Simulation summary

| Crystal | Case | Functional | Remark | out-of-plane IR intensity per cell [km/mol] |
|---|---|---|---|---|
| (101) surface of α-cristobalite SiO2 with 4.9 Q³ silanols/nm² | band of the wag of CH2 bonded to two C (mixed with the C-C stretch of CH bonded to two C and Ru; bend of CH bonded to two C and Ru; one mode per cell) at the reacting site before the step O-Ru(EtCp)* + N2H4 → O-Ru(NHNH2)* + EtCpH (earlier: Ru(EtCp)(dmpd) binds at O-H and loses dmpd as Hdmpd; dmpd = 2,4-dimethylpentadienyl), cell area 1.6 nm² | rev-vdW-DF2 | not checked against measurements | 0.2 |